Crystal  Space group  Case  Functional  Remark  Result
amorphous phase of In-Ga-Zn-O with 1:4:1 cation stoichiometry  -  Ga atom (with a share of the trapped electrons; neighbours O at 1.86, 1.89 and 1.97 Å; nearest metal In at 2.77 Å; 1.41 Å from the defect) at an O vacancy holding one H (charge -1; as H on metal; the missing O was bonded to 1 In and 2 Ga; nearest metals Ga at 1.4 Å, In at 1.9 Å, Ga at 2.1 Å, In at 3.4 Å and Ga at 3.5 Å)  HSE06 ΔSCF on r²SCAN geometries  not checked against measurements; a learned potential made the glass; metals trap two of the electrons, and in HSE06 such forms are almost never as stable as charge +1; without the cell's charged background, about 0.2 eV higher per unit of positive charge  gallium 2p core-level binding energy minus its mean value in the film without defects -0.81 eV
rock salt GaN with Ca on 33.3% of the cation sites and Ta on 16.7% of the cation sites  -  stress-free, one quasi-random Ga24Ca16Ta8N48 cell  r²SCAN+rVV10  not checked against measurements  cell parameter a 4.561 Å
individual Cu adatom at the Pt(111) B-step with triangular microfacets  -  -  transition-state theory on PBEsol  the same calculation in r2SCAN+rVV10 missed its lab check on barriers  step-down hop rate per path at 25 °C 17000 s⁻¹; step-down hop rate per path at 100 °C 770000 s⁻¹; step-down hop rate per path at 250 °C 5.9e+07 s⁻¹; step-down hop rate per path at 400 °C 6.5e+08 s⁻¹
O/Al(100) with 0.8 O atoms nm⁻² adsorbed on the originally clean surface  -  removal of one surface atom as Al(g), 1.27 nm² cell  r²SCAN+rVV10  not checked against measurements; a rebuilt layer, which a real surface needn't reach; an upper bound  lowest removal energy found among the sites, with any ligands supplied by the surface 4.23 eV
gaseous ZrCl3(NSi2H6)  -  name: trichloro(disilylamido)zirconium  binary-encounter-Bethe (BEB) theory on Hartree-Fock orbitals with an ωB97M-V threshold  not checked against measurements; Hartree-Fock's electronic state may differ from DFT's  maximum total electron-impact ionization cross section 21.7 Å²; electron energy at the ionization cross section maximum 71 eV
wurtzite ZnS with Ca on 16.7% of the cation sites  -  stress-free, one quasi-random Zn40Ca8S48 cell, single domain  r²SCAN+rVV10  -  frozen-ion elastic constant C33 157 GPa
a-GaZnO (Ga:Zn = 1:2)  -  Ga atom (bonded to 4 O; 3.84 Å from the defect) at an O vacancy (charge 0; the missing O was bonded to 2 Ga and 2 Zn; nearest metals Ga at 1.6 Å, Ga at 1.7 Å, Zn at 2.6 Å, Zn at 2.8 Å and Zn at 3.3 Å)  LAK on r²SCAN geometries  such values missed their lab check; a learned potential made the glass; includes a lasting rearrangement of the glass  ⁷¹Ga quadrupolar coupling constant C_Q -7.3 MHz
rock-salt MgO with 4 Be for Mg in 16 formula units  -  one quasi-random cell, (111) film at -1% biaxial strain, space group P1  DFT (PBEsol)  not checked against measurements; for one orientation of the dopants  calculated bandgap energy 4.59 eV
the reaction Ti(N(CH3)2)4* → Ti(CH3NCH2)(N(CH3)2)3* + H* on Si-terminated C54-TiSi2(111)  -  -  RPBE//rev-vdW-DF2  this method puts whole depositions too far uphill  ΔE of reaction with adsorbates at infinite separation 0.47 eV
3C-SiC  -  Pᵢ, charge +5, no free-carrier scattering  PBEsol (partly with r²SCAN force constants) + T-matrix and Boltzmann transport  the same calculation in r2SCAN missed its lab check on dopants that give free carriers; the defect's scattering is probably a little low; may not be converged in the phonon mesh; rough, as it's largely extrapolated to long waves  κ_ph (T = 300 K, n_def = 1 × 10²¹ cm⁻³) 57.3 W/(m K)
AlN  No. 186  wurtzite structure, in biaxial tension in (11-20), equal strains in the plane, free along its normal  HSE06 on r²SCAN geometries  not checked against measurements  theoretical biaxial strength estimated at the peak-stress strain from r2SCAN 42.6 GPa
amorphous phase of In-Ga-Zn-O with 5:1:6 cation stoichiometry  -  O atom (bonded to 1 Ga and 3 Zn at 1.86 to 2.14 Å), defect-free, quenched sample 3  r²SCAN with semicore states  such values missed their lab check; a learned potential made the glass  ¹⁷O QCC (C_Q) -3.49 MHz
an extra Al atom in borosilicate glass with four B to 15 Si  -  charge 0, mean over cells  HSE06 on r²SCAN geometries  not checked against measurements; the glass is a bond-switching model; charge or spin leaves the guest in some cells; a lower path may be missing  E_m for migration 10 Å away from the lowest-energy site 2.23 eV
Cl substituting for Ni at the coincidence interface of NiAl(110) with bcc Ta(110)  -  one solute atom per 0.70 nm², matched at 2:3 surface cells, rotated by 0°, Ta strained by 0.1% and 0.1%  DFT (PBEsol)  the same calculation in r2SCAN missed its lab check; an idealized interface, with no sites tried inside the Ta; the conductor would break within itself first  effect of solute on work of separation, per solute atom, Rice-Wang (positive = cohesion-enhancing, negative = embrittling), NiAl-side fracture surface carrying the solute -2.61 eV
diamond cubic Si  Fd-3m  interstitial H, charge -1, no free-carrier scattering  PBEsol (partly with r²SCAN force constants) + T-matrix and Boltzmann transport  the same calculation in r2SCAN missed its lab check on dopants that give free carriers; from a small supercell, whose images affect the defect strongly  critical defect density n_c for a 10% loss of lattice thermal conductivity (LTC) at 300 K 2.2e+19 cm^-3; critical defect density n_c for a 50% loss of lattice thermal conductivity (LTC) at 300 K 6.4e+20 cm^-3
gas-phase reaction Te(NiPr2)2 → Te(NiPr2) + NiPr2  -  -  PBE0-D3(BJ)  not checked against measurements  bond dissociation enthalpy at 298 K 152.5 kJ mol⁻¹; ΔS(298 K, 1 bar) for the reaction 207 J/(mol K)
slab model of the orthorhombic Pca21 Hf₀.₅Zr₀.₅O₂ (100) surface (free-standing, 3 cation layers)  -  polar axis c, Hf and Zr in alternate planes, bare, faces named by its polarization as cut  PBEsol on r²SCAN+rVV10 geometries  not checked against measurements; the film left that phase as it relaxed, and what it became depends on the search  surface excess energy per unit area relative to the parent crystal, averaged over both sides 1.435 J/m²; energy difference E − E_m (m: bulk monoclinic P21/c phase) 816.4 meV per cation; difference in vacuum energy level, positively poled face minus negatively poled face 0.00 eV
amorphous SiO₂ surface with an OH density of 4.1 nm⁻²  -  MoOCl4 adsorbed on a full inhibitor layer of bis(dimethylamino)dimethylsilane (bound by SiMe2(NMe2)2 + H* → SiC4H12N* + C2H7N; 2.1 per nm²), less one molecule per cell,, 1.45 nm² cell  transition-state theory on HSE06-D3(BJ)//r²SCAN+rVV10  not checked against measurements; its electronic state is in doubt; one patch of a glass that a learned potential made; the adsorbed precursor is ionized, so this holds only at about one per cell; the reference layer relaxed to a lower form; the slab has a lower form; with estimated vibrations  Arrhenius activation energy of molecular desorption at 400 °C 0.70 eV; decadic logarithm of the molecular desorption rate constant in s⁻¹ at 250 °C 9.8; decadic logarithm of the molecular desorption rate constant in s⁻¹ at 400 °C 11.3; decadic logarithm of the molecular desorption rate constant in s⁻¹ at 550 °C 12.3
pair of neutral Mn and Ag atoms in vacuum  -  lowest electronic state found, relative to the separate atoms  scalar-relativistic r²SCAN  not checked against measurements  two-body interaction energy at 1.2 Å separation 54.52 eV; two-body interaction energy at 1.3 Å separation 35.45 eV; two-body interaction energy at 1.4 Å separation 23.11 eV; two-body interaction energy at 1.5 Å separation 15.06 eV; two-body interaction energy at 1.6 Å separation 9.242 eV; two-body interaction energy at 1.8 Å separation 2.937 eV
reaction Ti(C2H5)CpCl2* → TiCpCl2* + C2H5* on Al-terminated γ-TiAl(110)  -  -  harmonic transition-state theory on rev-vdW-DF2  this method missed its lab check on barriers; the program warned about an electronic state; the barrier may be far too high, as the path may not begin at the reactant's lowest pose  lg(k_fwd/s⁻¹) at 200 °C -0.1; lg(k_fwd/s⁻¹) at 300 °C 2.3; lg(k_fwd/s⁻¹) at 400 °C 4.0; log10 of the site-normalized backward rate constant in s⁻¹ at unit coverages, 300 °C -3.2
P21/c monoclinic phase of Hf₀.₅Zr₀.₅O₂ with Fe dopants at 12.5% of cation sites and charge-neutralizing O vacancies at 3.12% of sites  -  stress-free, one quasi-random Hf14Zr14Fe4O62 cell  hybrid DFT (HSE06)  not checked against measurements  average high-frequency dielectric constant ε_∞ 4.43
amorphous SiO2 with one OH group to six Si (modelled as Si36O75H6)  -  reaction Si-OH + H2 → Si-H + H2O of one molecule with one Si-OH bond, at one 1.62 Å bond picked for a low transition state, with the attacked Si bonded to 4 O, and the leaving O to 1 H and 1 Si at an angle of 114° to the bond  r²SCAN+rVV10  this method missed its lab check on reaction energies; the glass is a bond-switching model  reaction energy E_rxn (w.r.t. the isolated molecule and bare glass, by-product outgassed, negative if downhill) 1.23 eV
one Ag atom on free-standing monolayer 1H-MoS2 with two S vacancies, one in each face and as close as they can be, at 6% biaxial tension  -  -  HSE06+rVV10 on r²SCAN+rVV10 geometries  the same calculation in r2SCAN+rVV10 missed its lab check  E_b at the lowest-energy site, relative to the free atom (positive = bound) 3.65 eV; saddle-point energy for passing through, measured from the free-atom limit -3.29 eV; energy relative to an adatom on the pristine sheet at its deepest site -2.07 eV; energy at the through-sheet saddle point with respect to an adatom on the defect-free sheet -1.71 eV
WCl₄ + Cl⁺ dissociation channel of isolated WCl₅⁺  -  -  ωB97M-V//ωB97X-D3(BJ)  not checked against measurements  fragmentation energy at 0 K 6.81 eV